First-principles data

1. Gd3Sc2Al3O12 in Ia-3d: r²SCAN+rVV10 (remark: the magnetic order is undecided) net moment 0.00 μB/atom
2. EuSi62S in R3m: r2SCAN meta-GGA energy of formation 0.03 eV/atom
3. La2Ir in Pnma: revTPSS density 7.97 g/cm³, states at Fermi level 0.74 per eV per atom
4. CaP2O6N2H6 in P21/c: r²SCAN+rVV10 shear modulus 30 GPa, Young's modulus 74 GPa
5. NiBe3 in Pmma: r2SCAN meta-GGA volume 8.3 Å³/atom
6. AgAsS in Pnma: r2SCAN meta-GGA net moment 0.00 μB/atom
7. Li2AgAsS4(112) surface in I-4: r²SCAN+rVV10 surface energy 0.49 J/m2
8. Ca2CdO3 in Immm: r²SCAN+rVV10 volume 13.3 Å³/atom
9. CoB in Cmcm: r2SCAN meta-GGA (remark: the magnetic order is undecided) net moment 0.00 μB/atom
10. Lu2SeS2 in Fddd: HSE06 hybrid DFT computed least direct gap 2.15 eV, computed band gap with spin-orbit coupling 2.09 eV
11. In4Nb3O6 in P-6m2: r²SCAN+rVV10 shear modulus 60 GPa, Young's modulus 154 GPa
12. Zr5Te4(210) surface in I4/m: r2SCAN meta-GGA surface energy 0.63 J/m2
13. BeGaSiN3 in C222: HSE06 hybrid DFT computed band gap 4.65 eV
14. MgTi8O6(11-3) surface in P2/m: r2SCAN meta-GGA surface energy 1.42 J/m2
15. Sr2GeVO6 in I4/mmm: r²SCAN+U largest atomic moment 0.78 μB, magnetisation 0.00 T, lead of parallel spins over the best other order -7 meV per magnetic atom
16. Cs4Mg3GeI12 in R-3m: HSE06 hybrid DFT computed band gap 2.69 eV
17. TlPt3O4 in Fm-3m: the study of doping limits (r²SCAN, against HSE06's band edges) p-type doping limit above the valence-band top -0.07 eV, n-type doping limit below the conduction-band bottom 0.49 eV
18. LaThNiN in Cmcm: DFT-LDA volume 18.4 Å³/atom
19. CuAl3O6 in Cm: r²SCAN+U density 4.15 g/cm³, energy above competing phases 89 meV/atom
20. Zr3Re5Co in R-3: r2SCAN meta-GGA bulk modulus 241 GPa
21. CaCoSi2O6 in C2/c: r²SCAN+U shear modulus 64 GPa, Young's modulus 163 GPa
22. Ra3(AsO4)2 in P-3: r2SCAN meta-GGA bulk modulus 51 GPa
23. Cs(H2S)(SeH) in Cm: HSE06 hybrid DFT net moment 0.00 μB/atom
24. RhF3 in Pm-3m, (100) surface: r2SCAN meta-GGA surface energy 0.64 J/m2
25. BaIn4O7 in Cmcm: r2SCAN meta-GGA net moment 0.00 μB/atom
26. zinc nickel cyanide in P42/mcm, treated as non-magnetic: r2SCAN meta-GGA energy of formation 0.17 eV/atom
27. TiW2Si3O14 in C2: r2SCAN meta-GGA density 3.86 g/cm³, energy above competing phases 71 meV/atom, cohesive energy 6.43 eV/atom
28. Co3Ni5(0001) surface in P-6m2, slab: large: r2SCAN meta-GGA adsorption energy of H2O by r2SCAN -0.53 eV, adsorption energy of NH3 by r2SCAN -0.93 eV, adsorption energy of H2O less that of NH3 by r2SCAN 0.40 eV
29. Zn2Mo3O8 in P63mc: r2SCAN meta-GGA electron self-trapping energy 0.37 eV, depth of the self-trapped electron's level 0.84 eV
30. tetragonal BaO2 in I4/mmm: RPA on RPBE's orbitals, for r²SCAN's lowest face surface energy by the RPA 0.41 J/m²
31. Ni8N in Pmma: r2SCAN meta-GGA bulk modulus 209 GPa
32. Ca4Ni3Rh3Ga2 in R-3m: r2SCAN meta-GGA volume 17.0 Å³/atom